With constrained RPA (on PBEsol's bands without spin), we obtain for monoclinic CuH₂F₄ [P2₁/c] a cRPA Hubbard U for the frontier d bands of 4.6 eV, an on-site exchange interaction J of the frontier d bands in the constrained random-phase approximation of 0.61 eV, a correlation strength U/W of the frontier d bands from constrained RPA of 3.30 and a ratio of the intersite electron-transfer energy cost to the hopping-induced orbital broadening of 3.20.
Calculations on cubic K₂CrCl₆ [Fm3̄m] with constrained RPA (on PBEsol's bands without spin) yield a cRPA Hubbard U for the frontier d bands of 3.5 eV, an on-site exchange interaction J of the frontier d bands in the constrained random-phase approximation of 0.38 eV, a correlation strength U/W of the frontier d bands from constrained RPA of 9.36 and a ratio of the intersite electron-transfer energy cost to the hopping-induced orbital broadening of 6.45.
Calculations on monoclinic VCl₄ [P2/m] (bands: r2scan) with constrained RPA (on r2SCAN's bands without spin) yield a cRPA Hubbard U for the frontier d bands of 3.2 eV, an on-site exchange interaction J of the frontier d bands in the constrained random-phase approximation of 0.38 eV, a correlation strength U/W of the frontier d bands from constrained RPA of 2.40 and a ratio of the intersite electron-transfer energy cost to the hopping-induced orbital broadening of 4.00.
Calculations on monoclinic Na₂CuF₄ [P2₁/c] (bands: r2scan) with constrained RPA (on r2SCAN's bands without spin) yield a cRPA Hubbard U for the frontier d bands of 6.0 eV, a correlation strength U/W of the frontier d bands from constrained RPA of 29.36 and a ratio of the intersite electron-transfer energy cost to the hopping-induced orbital broadening of 37.86.